In2AlAsSb2 (#44), (010) slab, 13.2 Å film
functional: GGA-PBEsol
calculated E_g (direct): 0.364 eV

LiTi2O4 (Imm2), N substituting for O (site 3 of 4), 1 in 20
functional: RPBE
remark: doubtful: the average over energy may be far from the value at the Fermi level itself, and can even change the other way
mean density of states in a window of roughly ±0.4 eV centred on E_F: 0.231 states/eV per atom

ordered Sn0.5Ge0.5 (#216), neutral tin-on-germanium antisite defect, 32-atom cell, Sn-rich
functional: revPBE
formation energy: 0.13 eV

2H-CdI2 (P-3m1), sheet, 1 layer
functional: LAK
E_vac − E_CBM: 3.56 eV

anti-NiAs-type NbN, neutral niobium monovacancy, 36-atom cell
functional: r²SCAN
mean density of states in a window of roughly ±0.4 eV centred on E_F: 0.237 states/eV per atom

3R-MoS2, atomically thin sheet, 1 layer
functional: vdW-DF2
E_vac − E_CBM: 4.94 eV
measured: MoS2 (P63/mmc): electron affinity = 4 eV

CoPdPtNi (#6)
functional: EAM (force field)
bulk modulus: 208 GPa

Al3In3Ga2P2As6 (#6)
functional: GGA-PBEsol
cell volume per atom: 24.0 Å3/atom